Calculated properties

Na4IrS4 (space group C2/m, no. 12) | DFT-PBEsol (remark: not the ground state) | mean radius of the first coordination shell around the sodium site: 3.218 Å
CsTaAs2O8 (space group C2/m, no. 12) | LAK | onset of the high-absorption region (α ≥ 10/μm): 4.809 eV | spectral reflectance at 589 nm: 8.177 % | real refractive index (589 nm): 1.801 | extinction coefficient κ (λ = 589 nm): 0.000 | real refractive index (193 nm): 1.831 | extinction coefficient κ (λ = 193 nm): 0.851
trigonal Te | SCAN+rVV10 (remark: doubtful: so small a gap may close between the k-points) | calculated band gap: 0.06 eV [experiment: band gap = 0.33 eV (hexagonal)]
C6H11NSe5 (space group P1, no. 1) | HSE06+D3 | calculated minimum direct energy gap: 2.442 eV
SrGeTe2 (space group P4/mmm) | PET-OMAD-S (machine-learned potential) | softest optical mode frequency at q = 0 (negative if unstable): -119.1 cm⁻¹
β-FeSi2, at 4 GPa | M08-SO | calculated minimum direct energy gap: 4.041 eV [experiment: FeSi2 (Cmce) at ambient pressure: smallest direct gap = 0.83 eV]
CsKRhF6 (space group P3m1, no. 156), +4.5% shear strain between [0001] and [1-100] | DFT (r2SCAN) | largest local magnetic moment (spin contribution): 0.749 μ_B | strain energy: 1.189 meV per atom | τ: 0.487 GPa
In4N3P (space group R3m, no. 160) | PET-OMat-S (machine-learned potential) | volume per atom: 18.3 Å^3/atom
Li2CdSiS2Se2 (space group Pm, no. 6) | DFT (LDA) (remark: doubtful: it includes the strain energy of another functional's geometry) | E_form: -0.94 eV per atom
hcp Ni (space group P63/mmc) | DFT (LDA) (remark: doubtful) | magnetic moment per atom: 0.62 μ_B/atom [experiment: Ni (Fm-3m): saturation moment per atom = 0.6 μB (bulk value)]
VWAs2 (space group Pmc21, no. 26) | hybrid DFT (HSE06) | volume per atom: 15.5 Å^3/atom
demicheleite-(Br) (BiSBr), +2.4% biaxial strain in the (010) plane | rev-vdW-DF2 | strain energy: 3.284 meV per atom | average in-plane stress (tensile positive): 0.842 GPa
Sc8Pt4Cu2ZnCd (space group P2/m), -2.4% biaxial strain in the (001) plane | optPBE-vdW | density of states N(E) averaged over approximately EF ± 0.4 eV: 0.679 states/eV per atom
Y2Pt3PdCd2 (space group P3m1, no. 156) | PET-OMAD-S (machine-learned potential) | E_form: -0.82 eV per atom
SnSi5C6 (space group R3, no. 146), -2% uniaxial strain along [0001] | r²SCAN+rVV10 | calculated minimum direct energy gap: 3.161 eV
W2Mo2SeTe7 (space group P3m1, no. 156), -1% uniaxial strain along [1-100] | TASK | electron effective mass: 0.72 m_e